Relaxed structures from a DFT study of Hg on Ti's site in TiO2 (P42/mnm)

They can include metastable forms, forms that only their symmetry keeps from distorting, and reference structures, such as a clean host or a free molecule. Many lattices were held, and may come from another functional. Learned potentials proposed many of the starting structures, and made any amorphous part.

A supercell with the defect (1 Hg, 96 O and 47 Ti atoms, charge -2), relaxed in r2SCAN:
144
Lattice="0 9.1924 8.8595 9.1924 0 -8.8595 0 9.1924 -8.8595" pbc="T T T"
O 7.776 7.814 -14.775
Ti 9.188 9.195 -14.77
O 8.338 5.564 -13.33
Ti 6.927 6.885 -13.293
O 5.491 8.285 -13.277
O 8.298 10.088 -13.272
Ti 6.894 11.49 -13.277
Ti 9.189 4.591 -11.808
O 7.799 7.792 -11.8
Ti 4.592 9.187 -11.828
O 5.99 10.586 -11.791
O 7.799 12.395 -11.791
O 8.276 5.468 -10.336
Ti 6.876 6.909 -10.337
O 5.492 8.28 -10.336
O 3.683 10.086 -10.336
O 8.298 10.089 -10.336
Ti 6.894 11.491 -10.336
O 5.491 12.893 -10.336
O 8.297 14.702 -10.336
Ti 4.581 4.62 -8.857
Ti 9.186 4.59 -8.861
O 3.2 7.796 -8.856
O 7.798 7.792 -8.872
O 5.99 10.587 -8.881
O 7.799 12.396 -8.881
O 6 6 -8.848
Ti 4.593 9.189 -8.847
O 1.402 10.594 -8.847
O 7.788 16.982 -8.847
O 7.9 3.306 -8.553
O 8.305 0.887 -7.375
O 5.482 3.71 -7.375
O 3.689 5.506 -7.357
Ti 2.3 6.897 -7.376
Ti 6.923 6.884 -7.38
O 0.909 8.285 -7.357
O 5.491 8.286 -7.395
O 3.688 10.087 -7.396
O 8.299 10.088 -7.401
Ti 2.282 11.514 -7.38
Ti 6.897 11.493 -7.396
O 5.491 12.895 -7.401
O 8.298 14.697 -7.395
Ti 6.861 16.095 -7.38
Ti 6.893 2.297 -7.348
O 8.337 5.565 -7.341
O 5.987 10.584 -5.982
O 7.804 12.4 -5.981
O 3.218 3.18 -5.914
Ti 4.6 4.593 -5.911
O 1.404 6.001 -5.918
O 6.013 5.975 -5.915
O 3.194 7.791 -5.917
O 7.776 7.815 -5.897
Ti 4.594 9.191 -5.917
Ti 9.191 9.196 -5.903
O 1.378 10.61 -5.913
O 3.217 12.372 -5.899
Ti 4.599 13.784 -5.903
O 6.013 15.168 -5.897
O 5.985 1.39 -5.832
O 7.802 3.207 -5.832
O 0.968 3.74 -4.47
O 5.452 8.226 -4.471
O 3.63 10.05 -4.472
Ti 6.897 11.492 -4.466
O 3.688 14.697 -4.456
O 3.689 0.894 -4.417
Ti 2.287 2.326 -4.432
O 5.491 3.701 -4.412
O 3.698 5.495 -4.429
O 8.298 5.504 -4.417
Ti 2.301 6.897 -4.425
Ti 6.865 6.907 -4.433
O 0.899 8.295 -4.429
O 8.308 10.079 -4.438
Ti 2.313 11.466 -4.432
O 0.908 12.896 -4.417
O 5.483 12.904 -4.438
O 5.888 10.483 -3.265
O 7.901 12.499 -3.261
Ti 4.591 4.596 -2.953
O 1.409 6.005 -2.96
O 3.189 7.786 -2.959
O 7.789 7.79 -2.966
Ti 0.007 9.196 -2.953
Ti 4.601 9.199 -2.951
O 3.195 12.389 -2.967
Ti 0.004 13.794 -2.967
Ti 4.584 13.813 -2.956
O 1.397 15.186 -2.955
O 6.001 15.192 -2.966
O 3.199 16.988 -2.956
O 3.193 3.201 -2.939
O 5.99 5.998 -2.941
O 1.404 10.589 -2.94
Ti 2.303 2.268 -1.476
O 0.87 3.677 -1.475
O 3.694 5.498 -1.477
Ti 2.297 6.894 -1.477
Ti 6.913 6.881 -1.477
O 0.902 8.292 -1.477
O 5.513 8.322 -1.476
O 8.409 9.979 -1.476
O 3.727 10.112 -1.477
Ti 2.293 11.522 -1.476
Hg 6.891 11.488 -1.477
O 0.914 12.896 -1.476
O 5.381 13.004 -1.476
O 3.665 14.722 -1.476
Ti 2.298 16.087 -1.477
O 0.931 17.452 -1.475
O 3.193 3.2 -0.013
Ti 4.588 4.593 -0.001
O 1.408 6.004 0.005
O 5.99 5.997 -0.013
O 3.187 7.784 0.006
Ti 0.006 9.194 -0.001
Ti 4.599 9.198 -0.003
O 1.403 10.589 -0.014
O 3.194 12.388 0.014
Ti 0.005 13.796 0.014
O 1.398 15.187 0.004
Ti 0.012 18.36 0.002
O 5.886 10.482 0.308
O 0.967 3.74 1.518
O 3.697 5.495 1.476
Ti 2.297 6.893 1.471
O 5.45 8.224 1.518
O 0.899 8.294 1.476
O 3.628 10.048 1.518
Ti 2.31 11.464 1.479
O 0.909 12.896 1.464
Ti 0.009 13.797 2.944
Ti 0.004 4.601 2.963
O 1.403 6 2.965
O 3.192 7.789 2.965
Ti 4.59 9.186 2.962
O 1.379 10.61 2.961
Ti 2.299 6.894 4.422
O 0.908 8.284 4.403
Ti 0.016 9.171 5.904
O 1.403 10.593 5.892
